Simulation summary

trigonal Ba₃ZrRu₂O₉ (P3̄m1) by r2SCAN => net magnetic moment 0.27 μB/atom
orthorhombic Fe₃CoPt₃Ni₅ (Pmm2) by r2SCAN => net magnetic moment 1.34 μB/atom
monoclinic CdMnPI (Cm), (001)-plane biaxial strain: -2% by optB86b-vdW => net magnetic moment 0.00 μB/atom
tetragonal Zr₂CrB₂ (P4/mbm), +3% biaxial strain in (001), no Poisson relaxation by PBEsol (remark: not the ground state) => net magnetic moment 0.20 μB/atom
NaAgNiO2 (Cmc21) by r2SCAN => net magnetic moment 0.00 μB/atom
hexagonal Mn₂P (P6̄2m), FM spin arrangement by LAK => net magnetic moment 1.74 μB/atom
hexagonal Li₅Ag₃CrO₆ (P6₃cm) by PBE+U => net magnetic moment 0.13 μB/atom
CdMnSe2 (Pm), +3% biaxial strain in the (100) plane by PBEsol => net magnetic moment 0.00 μB/atom